| crystal | symmetry | theory | result |
|---|---|---|---|
| Fr₃AgF₄ | Immm | r2SCAN | electron m* (∥ c) 0.40 m₀; b-axis electron effective mass 0.45 m₀; conduction-band effective mass along a 0.68 m₀ |
| Sr₃Pd₂ | P4/mbm | r2SCAN | shortest Pd–Pd distance 2.82 Å; shortest Sr–Pd bond length 3.24 Å |
| Ba₁₂AgAu₆ | Im-3 | r2SCAN | magnetic moment per atom 0.03 μ_B/atom |
| TlRuH₂Cl₈ | P-1 | r2SCAN+rVV10 | V/N 22.7 Å³ per atom |
| BaMg₂Au₄Al | R-3m | r2SCAN | ε2 at 3 eV excluding the intraband (Drude) term 7.1; ε2 at 5 eV excluding the intraband (Drude) term 4.6 |
| Rb₂KTlCl₆ | P2₁/c | HSE06 | calculated lowest direct bandgap 3.99 eV; bandgap calculated with spin–orbit coupling (SOC) 3.88 eV; calculated smallest direct gap including spin–orbit coupling (SOC) 3.99 eV |
| La₄IrAu₂ | C2/m | r2SCAN | mean Bader effective charge QB of La 1.22 e; mean Bader effective charge QB of Ir -2.04 e; mean Bader effective charge QB of Au -1.41 e |
| ZrCo₄Au | F-43m | r2SCAN | Fermi-level DOS including spin-orbit effects 0.97 per eV per atom |
| PbPmInBr₆ | P-31c | r2SCAN+rVV10 | energy separation ΔE to the next valence band 0.00 eV |
| Bi25FeO39 | P1 | r2SCAN+U | 6s orbital population per Bi atom (occupied states) 1.7; occupied Bi 6s band center relative to the valence band maximum -8.24 eV; 6p orbital population per Bi atom (occupied states) 1.4; occupied Bi 6p band center relative to the valence band maximum -3.40 eV; 3d orbital population per Fe atom (occupied states) 5.7; occupied Fe 3d band center relative to the valence band maximum -4.89 eV |
| CoCr₂Ti₃(PO₄)₆ | P1 | r2SCAN+U shifted to the HSE06 gap | calculated absorption edge offset above Eg 0.03 eV; absorption threshold for vertical transitions at α = 10 μm⁻¹ 4.65 eV; coefficient of direct absorption for 589 nm light 3.3 per μm; limiting efficiency of a 0.5-micrometre-thick solar cell based on the direct absorption spectrum 19.9 % |
| CaLaY₂ | R3m | r2SCAN | V/N 36.8 Å³ per atom |
| Rb₂GeTeO₆ | R3 | r2SCAN | energy separation ΔE to the next valence band 0.02 eV |
| CsDy2Ag3Te5 | Cmcm | r2SCAN+rVV10 | B/G 1.96; longitudinal sound velocity vL 3.06 km/s; vt 1.69 km/s; Debye-averaged speed of sound 1.88 km/s; θ_Debye 179 K; minimum lattice thermal conductivity 0.36 W/m-K |
| LaMgNiSi₂ | I-4m2 | r2SCAN | V/N 18.4 Å³ per atom |
| KInBr3 | P-3 | r2SCAN+rVV10 | compression modulus 17 GPa |
| DyPdZn | P-62m | r2SCAN | V/N 19.3 Å³ per atom |
| Bi₂FeF₁₁ | Ibam | r2SCAN+U | 6s orbital population per Bi atom (occupied states) 1.4; DOS-weighted average of E − EF over occupied Bi 6s states -8.06 eV; 6p orbital population per Bi atom (occupied states) 0.9; DOS-weighted average of E − EF over occupied Bi 6p states -5.00 eV; 3d orbital population per Fe atom (occupied states) 5.5; DOS-weighted average of E − EF over occupied Fe 3d states -6.70 eV |
| Rb₄Au₆S₅ | P-62c | r2SCAN+rVV10 | electron mass m* in the basal (ab) plane 0.46 m₀; electron m* (∥ c) 0.21 m₀ |
| C₁₄H₁₈O₃ | P1 | r2SCAN+rVV10 shifted to the HSE06 gap | n(589 nm) at 50° from c 1.66; refractive index at 589 nm for light polarized at 52° to b 1.68; n(589 nm) at 41° from c 1.78 |
| Nb3TeCl7 | P-3m1 | r2SCAN+rVV10 | compression modulus 31 GPa |
| Sr₂AgGe₂ | C2/m | r2SCAN | ε2 at 3 eV excluding the intraband (Drude) term 13; ε2 at 5 eV excluding the intraband (Drude) term 5.5 |
| Rb2Tl2RhO6 | C2/m | r2SCAN | magnitude of the Rh spin magnetic moment with spin-orbit coupling 0.54 μB; net spin magnetic moment including spin–orbit interaction 0.99 μB per formula unit |
| MgHgSe₂ | R3m | r2SCAN+rVV10 shifted to the HSE06 gap | static refractive index n(0) 2.60; electronic part of the relative permittivity (εel) 6.75; refractive index n (λ = 589 nm) 2.73; optical birefringence (λ → ∞) 0.090; birefringence at 589 nm 0.003; absorption threshold for vertical transitions at α = 1 μm⁻¹ 1.14 eV |